Calculated properties

crystal, system, functional, remark, "ΔE_B(Ga 1s, initial state) with respect to the pristine-film Ga average [eV]", initial-state gallium 1s core-electron binding energy minus that of the same atom without the defect [eV]
amorphous Ga2O3, "Ga atom (bonded to 5 O; 3.38 Å from the defect) at an O vacancy holding one H (charge -1; as H on metal; the missing O was bonded to 3 Ga; nearest metals Ga at 1.4 Å, Ga at 1.5 Å, Ga at 2.6 Å, Ga at 2.8 Å and Ga at 3.4 Å)", DFT (r2SCAN), "not checked against measurements; a learned potential made the glass; the structure isn't a minimum in HSE06; metals trap two of the electrons; without the cell's charged background, about 0.2 eV higher per unit of positive charge; with the core hole its sign may differ", 0.59, -0.33
amorphous GaZnO_x (Ga/Zn = 5/1), "Ga atom (bonded to 4 O; 3.80 Å from the defect) at an O vacancy holding two H (charge +2; as one H on metal and a hydroxyl; the missing O was bonded to 2 Ga and 1 Zn; nearest metals Ga at 1.8 Å, Ga at 2.1 Å, Zn at 2.5 Å, Ga at 2.9 Å and Ga at 3.1 Å)", DFT (r2SCAN), "not checked against measurements; a learned potential made the glass; without the cell's charged background, about 0.2 eV higher per unit of positive charge; with the core hole its sign may differ", 0.10, 0.05
amorphous GaZnO_x (Ga/Zn = 2/1), "Ga atom (bonded to 4 O; 3.68 Å from the defect) at an O vacancy (charge 0; the missing O was bonded to 2 Ga and 1 Zn; nearest metals Ga at 1.5 Å, Ga at 1.6 Å, Zn at 2.4 Å, Zn at 3.1 Å and Ga at 3.2 Å)", DFT (r2SCAN), not checked against measurements; a learned potential made the glass; with the core hole its sign may differ, -0.23, -0.03
a-In–Ga–Zn–O with cation ratio In:Ga:Zn = 2:1:3, "Ga atom (bonded to 4 O; 3.11 Å from the defect) at interstitial H (charge -1; as a hydroxyl; nearest metals Zn at 2.6 Å, Zn at 2.6 Å, In at 2.6 Å, In at 2.8 Å and In at 2.8 Å)", DFT (r2SCAN), "not checked against measurements; a learned potential made the glass; it may ionize in a larger cell; metals trap two of the electrons, and in HSE06 such forms are almost never as stable as charge +1; includes a lasting rearrangement of the glass; without the cell's charged background, about 0.2 eV higher per unit of positive charge; with the core hole its sign may differ", 0.08, -0.04
amorphous GaZnO_x (Ga/Zn = 1/2), "Ga atom (bonded to 4 O; 3.89 Å from the defect) at interstitial H (charge -1; as H on metal; nearest metals Ga at 1.6 Å, Zn at 2.9 Å, Zn at 3.1 Å, Ga at 3.2 Å and Zn at 3.4 Å)", DFT (r2SCAN), "not checked against measurements; a learned potential made the glass; usually not the lowest form at this charge; without the cell's charged background, about 0.2 eV higher per unit of positive charge; with the core hole its sign may differ", 0.48, 0.01
amorphous In-Ga oxide (In:Ga = 1:1), "Ga atom (neighbours O at 1.88, 1.90, 1.91 and 2.03 Å; H at 1.67 Å; nearest metal In at 2.94 Å; 1.67 Å from the defect) at an O vacancy with one H 2.1 Å away (charge -1; as H on metal; the missing O was bonded to 1 In and 2 Ga; the metals nearest to the vacant site are Ga at 1.4 Å, In at 1.7 Å, Ga at 2.5 Å, Ga at 3.4 Å and Ga at 3.4 Å)", DFT (r2SCAN), "not checked against measurements; a learned potential made the glass; the structure isn't a minimum in HSE06; metals trap two of the electrons, and in HSE06 such forms are almost never as stable as charge +1; without the cell's charged background, about 0.2 eV higher per unit of positive charge; with the core hole its sign may differ", -0.40, -0.39
a-In–Ga–Zn–O with cation ratio In:Ga:Zn = 1:1:4, "Ga atom (bonded to 4 O; to 5 O without the defect; 3.96 Å from the defect) at an O vacancy (charge +2; the missing O was bonded to 4 Zn; nearest metals Zn at 1.9 Å, Zn at 2.0 Å, Zn at 2.2 Å, Zn at 2.5 Å and Zn at 3.4 Å)", DFT (r2SCAN), "not checked against measurements; a learned potential made the glass; includes a lasting rearrangement of the glass; without the cell's charged background, about 0.2 eV higher per unit of positive charge; with the core hole its sign may differ", 0.46, 0.29
amorphous In-Ga oxide (In:Ga = 1:2), "Ga atom (bonded to 5 O; 3.39 Å from the defect) at an O vacancy (charge 0; the missing O was bonded to 2 In and 1 Ga; nearest metals Ga at 1.5 Å, In at 1.8 Å, In at 2.3 Å, Ga at 3.4 Å and Ga at 3.4 Å)", DFT (r2SCAN), not checked against measurements; a learned potential made the glass; with the core hole its sign may differ, 0.13, 0.08
amorphous GaZnO_x (Ga/Zn = 1/1), "Ga atom (bonded to 4 O; 3.60 Å from the defect) at interstitial H (charge -1; as a hydroxyl; nearest metals Zn at 2.4 Å, Zn at 2.5 Å, Ga at 2.6 Å, Ga at 2.8 Å and Zn at 3.0 Å)", DFT (r2SCAN), "not checked against measurements; a learned potential made the glass; metals trap two of the electrons; includes a lasting rearrangement of the glass; without the cell's charged background, about 0.2 eV higher per unit of positive charge; with the core hole its sign may differ", 0.06, -0.09
amorphous InGaO_x (In/Ga = 1/5), "Ga atom (with a share of the trapped electrons; neighbours O at 1.94, 1.99 and 2.13 Å; nearest metal Ga at 2.92 Å; 1.89 Å from the defect) at an O vacancy (charge 0; the missing O was bonded to 3 Ga; nearest metals Ga at 1.9 Å, Ga at 2.2 Å, Ga at 2.4 Å, Ga at 2.6 Å and Ga at 3.9 Å)", DFT (r2SCAN), not checked against measurements; a learned potential made the glass; with the core hole its sign may differ, -0.45, -0.59
a-In–Ga–Zn–O with cation ratio In:Ga:Zn = 3:2:1, "Ga atom (bonded to 4 O; 3.77 Å from the defect) at an O vacancy holding one H (charge +1; as H on metal; the missing O was bonded to 1 In, 1 Ga and 1 Zn; nearest metals Ga at 1.8 Å, Zn at 1.9 Å, In at 2.3 Å, Ga at 3.2 Å and Ga at 3.5 Å)", DFT (r2SCAN), "not checked against measurements; a learned potential made the glass; without the cell's charged background, about 0.2 eV higher per unit of positive charge; with the core hole its sign may differ", 0.29, 0.12
amorphous In-Ga-Zn oxide (In:Ga:Zn = 1:4:1), "Ga atom (bonded to 5 O; 3.87 Å from the defect) at interstitial H (charge -1; as a hydroxyl; nearest metals Ga at 2.4 Å, Zn at 2.5 Å, Ga at 2.8 Å, In at 2.8 Å and Zn at 3.0 Å)", DFT (r2SCAN), "not checked against measurements; a learned potential made the glass; metals trap two of the electrons, and in HSE06 such forms are almost never as stable as charge +1; without the cell's charged background, about 0.2 eV higher per unit of positive charge; with the core hole its sign may differ", 0.04, -0.04
a-In–Ga–Zn–O with cation ratio In:Ga:Zn = 4:1:1, "Ga atom (bonded to 5 O; 3.59 Å from the defect) at an O vacancy with one H 3.6 Å away (charge -1; as H on metal; the missing O was bonded to 2 In, 1 Ga and 1 Zn; the metals nearest to the vacant site are Zn at 1.8 Å, In at 1.8 Å, Zn at 2.5 Å, In at 2.7 Å and In at 3.5 Å)", DFT (r2SCAN), "not checked against measurements; a learned potential made the glass; it may ionize in a larger cell; metals trap two of the electrons, and in HSE06 such forms are almost never as stable as charge +1; without the cell's charged background, about 0.2 eV higher per unit of positive charge; with the core hole its sign may differ", 0.01, 0.06
a-In–Ga–Zn–O with cation ratio In:Ga:Zn = 1:1:2, "Ga atom (bonded to 4 O; 3.70 Å from the defect) at an O vacancy (charge +2; the missing O was bonded to 2 In and 1 Ga; nearest metals In at 2.3 Å, In at 2.3 Å, Ga at 3.2 Å, Ga at 3.3 Å and Ga at 3.3 Å)", DFT (r2SCAN), "not checked against measurements; a learned potential made the glass; includes a lasting rearrangement of the glass; without the cell's charged background, about 0.2 eV higher per unit of positive charge; with the core hole its sign may differ", 0.44, 0.08
a-In–Ga–Zn–O with cation ratio In:Ga:Zn = 5:1:6, "Ga atom (bonded to 5 O; 3.39 Å from the defect) at an O vacancy holding one H (charge -1; as H on metal; the missing O was bonded to 2 In and 2 Zn; nearest metals Zn at 1.8 Å, In at 1.9 Å, In at 1.9 Å, Zn at 2.5 Å and Zn at 3.1 Å)", DFT (r2SCAN), "not checked against measurements; a learned potential made the glass; the structure isn't a minimum in HSE06; metals trap two of the electrons, and in HSE06 such forms are almost never as stable as charge +1; without the cell's charged background, about 0.2 eV higher per unit of positive charge; with the core hole its sign may differ", 0.26, 0.14
amorphous In-Ga oxide (In:Ga = 2:1), "Ga atom (bonded to 5 O; 2.93 Å from the defect) at interstitial H (charge -1; as H on metal; nearest metals In at 1.8 Å, Ga at 2.5 Å, Ga at 2.8 Å, Ga at 2.9 Å and Ga at 3.0 Å)", DFT (r2SCAN), "not checked against measurements; a learned potential made the glass; usually not the lowest form at this charge; includes a lasting rearrangement of the glass; without the cell's charged background, about 0.2 eV higher per unit of positive charge; with the core hole its sign may differ", 0.27, 0.19
a-InGaZnO4, "Ga atom (bonded to 5 O; to 4 O without the defect; 2.59 Å from the defect) at interstitial H (charge +1; as a hydroxyl; nearest metals Zn at 2.6 Å, In at 2.6 Å, Ga at 2.6 Å, In at 2.7 Å and Zn at 2.8 Å)", DFT (r2SCAN), "not checked against measurements; a learned potential made the glass; includes a lasting rearrangement of the glass; without the cell's charged background, about 0.2 eV higher per unit of positive charge; with the core hole its sign may differ", 0.02, 0.38
a-In–Ga–Zn–O with cation ratio In:Ga:Zn = 1:3:2, "Ga atom (bonded to 5 O; 2.02 Å from the defect) at an O vacancy (charge +2; the missing O was bonded to 2 Ga and 1 Zn; nearest metals Ga at 2.0 Å, Zn at 2.2 Å, Ga at 2.2 Å, Ga at 2.9 Å and Ga at 2.9 Å)", DFT (r2SCAN), "not checked against measurements; a learned potential made the glass; without the cell's charged background, about 0.2 eV higher per unit of positive charge; with the core hole its sign may differ", 0.71, 0.72